Calculated properties

| formula | case | method | remark | result |
|---|---|---|---|---|
| CH3 adsorbed on Mo(110) precovered with 4.5 N(CH3)2 per nm² | 1.12 nm² cell | r2SCAN+rVV10//rev-vdW-DF2 | the same calculation in rev-vdW-DF2 missed its lab check on clean surfaces; the layer rearranges into a higher form than its reference, and a lower one may exist | adsorption energy (negative if bound) -2.12 eV; change in adsorption energy from the clean surface (positive if weaker) 0.53 eV |
| I adatom on I-precovered (5.6 per nm²), Si-terminated tetragonal WSi₂(112) | supercell area of 1.24 nm² | RPBE//rev-vdW-DF2 | the same calculation in rev-vdW-DF2 missed its lab check on clean surfaces; the surface itself rearranges; the layer rearranges into a higher form than its reference, and a lower one may exist; the layer has a lower arrangement that the search missed; may include a further rebuilding of the surface | adsorption energy (negative if bound) -0.57 eV; change in adsorption energy from the clean surface (positive if weaker) 1.78 eV |
| cyclic adsorbate cyclo[CH(CH₃)CH₂CH₂CH₂CH₂] on a Rh(100) slab | - | r2SCAN+rVV10//rev-vdW-DF2 | the same calculation in rev-vdW-DF2 missed its lab check | adsorption energy (negative if bound) -0.98 eV; formation energy (against CH4(g) and H2(g)) 3.57 eV |
| Ta(CH₃O)₅ adsorbed on the nitrogen-terminated (101̄1) face of epsilon-phase TaN | - | RPBE//rev-vdW-DF2 | the same calculation in rev-vdW-DF2 missed its lab check; some starts fell apart, so it may be short-lived | adsorption energy (negative if bound) -2.05 eV; formation energy (against Ta(s), CH4(g), H2O(g) and H2(g)) 1.20 eV |
| atomic I adsorbed on Si-terminated CoSi2(111) precovered with 4.0 (Cp) per nm² | supercell area of 1.49 nm² | RPBE//rev-vdW-DF2 | the same calculation in rev-vdW-DF2 missed its lab check on clean surfaces; the layer rearranges into a higher form than its reference, and a lower one may exist; the layer has a lower arrangement that the search missed | adsorption energy (negative if bound) -1.18 eV |
| ZrCl₄ adsorbed on hydroxylated tetragonal SrTiO₃(001), SrO-terminated, with 3.3 OH bridging two Sr and 3.3 lattice OH per nm² | molecular adsorbate, areal density 0.83 nm⁻² | r2SCAN+rVV10 | not checked against measurements; the real surface's reconstruction is left out; the surface is metastable, as it has a lower form; a bond of the surface opens | adsorption energy (negative if bound) -4.11 eV |
| CH₃OH adsorbate on Ir(211) precovered with ethylcyclopentadienyl at an areal density of 1.6 nm⁻² | supercell area of 1.82 nm² | optB88-vdW//rev-vdW-DF2 | the same calculation in rev-vdW-DF2 missed its lab check on clean surfaces | adsorption energy (negative if bound) -0.82 eV |
| CF₂ on Ge(100)-(2×1) bearing a SH–H pair on every dimer in the same-side (non-alternating) arrangement along the row | molecular adsorbate, areal density 0.78 nm⁻² | HSE06-D3//r2SCAN+rVV10 | not checked against measurements; at best metastable, as a reacted form is lower in r2SCAN+rVV10 | adsorption energy (negative if bound) -0.20 eV |